DFT results

Cu(100) with 0.25 ML of adsorbed C
functional: PBEsol
remark: the added element's arrangement is assumed
E_vac − EF: 5.06 eV